1. zinc-blende GaAs (F-43m), Na on Ga's site, charge -1, spin 1/2, about C3v symmetry, nucleus: Ga with 4 As at 2.41 to 2.47 Å, 6.71 Å from the atom with the most spin, mean of 3 alike: HSE06 hybrid DFT (remark: the isotropic part lacks core polarization) ⁶⁹Ga A-tensor eigenvalue of least magnitude 0.46 MHz, ⁶⁹Ga A-tensor eigenvalue of intermediate magnitude 0.50 MHz, ⁶⁹Ga A-tensor eigenvalue of largest magnitude 4.83 MHz
2. β-silicon nitride, Si_N–Al_Si complex, 3-coordinate N site, mean N–Si bond length 1.74 Å, spin-only moments 1 μB (charge -1) and 0 μB (charge -2): DD-r²SCAN (remark: one charge is never the lowest (negative U); the pair isn't bound at some charges; such barriers missed their lab check, and real ones can be far lower) ΔE_b for electron capture, q = -1 (classical, from potential energy curves along the configuration coordinate) 1.35 eV, Marcus electron-capture barrier, q = -1 0.82 eV, Marcus hole-capture barrier, q = -2 2.28 eV
3. clean Ta(110), surface Ta atom (bonded to H and 10 Ta, and to C of the adsorbate; level with the adsorbate-free surface's top heavy atom; one of 3 alike) beside the adsorbed product of the step AlMe2* → AlMe* + Me* (earlier: AlMe3 monomer dissociates at its bond to Me), coverage 0.81 × 10¹⁴ cm⁻²: r²SCAN on r²SCAN+rVV10 geometries (remark: the product may have lower forms) Bader charge on Ta in the ground state 0.13 e, Bader charge of Ta with the core hole (hole charge included) -0.57 e
4. m-hafnium oxide, Nb_Hf–Mg_Hf complex, charge -2, spin 1/2, about C1 symmetry, nucleus: Nb with 7 O at 1.92 to 2.31 Å, part of the defect and with the most spin: r²SCAN on HSE06 geometries (remark: transition-metal guests' couplings missed their lab check; much of the isotropic part may be the PAW potential's error; the PAW potential put a test molecule's isotropic part far off; the orbital term is left out, and may be large; in a test radical the isotropic part was over 25% off the all-electron value) isotropic hyperfine parameter a(⁹³Nb) -271 MHz